Calculated properties

CdTe in Pnma, (110)-oriented surface, d<sub>slab</sub> = 7.9 Å | HSE06 hybrid DFT | specific surface energy: 0.22 J/m^2
Al<sub>4</sub>Cu<sub>2</sub>Ag in I4mm, manganese atom occupying a copper lattice site (next to 8 Al and 4 Cu), on 1 of 10 sublattice sites | r²SCAN+rVV10 | substitution energy: -0.10 eV
AlInScY in P4mm, neutral yttrium-on-indium antisite defect, vs. pure elements, 32 atoms/cell | DFT (PBEsol) | energy of formation: 1.22 eV
VCu3O6 in Cmc21 | r2SCAN meta-GGA | magnetization M: 0.20 μ_B/atom
Ni<sub>3</sub>Nb in R-3m | DFT (PBEsol) | mean density of states in a window of roughly ±0.4 eV centred on E<sub>F</sub>: 0.832 states/eV per atom | G<sub>VRH</sub>: 91.08 GPa | VRH Young's modulus: 241.7 GPa | C<sub>11</sub>: 386.9 GPa | C<sub>12</sub>: 174.6 GPa | C<sub>13</sub>: 150.5 GPa
Al<sub>5</sub>W<sub>2</sub> in P4/mbm, (100)-oriented surface, d<sub>slab</sub> = 4.6 Å | DFT (PBEsol) | vacuum work function: 4.43 eV
Al<sub>3</sub>Ga<sub>2</sub>InP<sub>6</sub> in P3m1 | HSE06 hybrid DFT | calculated widest gap in the density of states around E<sub>F</sub>: 1.963 eV | calculated E<sub>LUMO</sub> − E<sub>HOMO</sub>: 1.963 eV
Na<sub>2</sub>B<sub>2</sub>Se<sub>7</sub> in P-1, neutral boron monovacancy, supercell of 44 atoms | HSE06 hybrid DFT | average outward relaxation of the first-neighbor shell around the defect: -0.108 Å | max. displacement of host atoms: 1.302 Å
TiLi<sub>2</sub>TeO<sub>6</sub> in R3, zinc atom occupying a lithium lattice site (3-fold site), on 1 of 8 sublattice sites | DFT (PBEsol) | substitution energy: 2.00 eV
PtIrTi in P6<sub>3</sub>/mmc, (10-10)-oriented surface, d<sub>slab</sub> = 11.3 Å | r2SCAN meta-GGA | mean distance to the closest neighbouring atom: 2.524 Å | height difference between the highest and lowest nuclei in the film: 9.853 Å | minimum atomic pair distance r<sub>min</sub>: 2.393 Å
Ga<sub>2</sub>PAs, (010)-oriented slab, ~14 Å slab cut parallel to {11-20} of the hexagonal parent structure, with N occupying the outermost As sites | r2SCAN meta-GGA | VBM depth below vacuum: 4.58 eV
Ca3InN3 in P63/m, (0001) surface, 12.5 Å film | r²SCAN+SOC | CBM depth below vacuum: 3.01 eV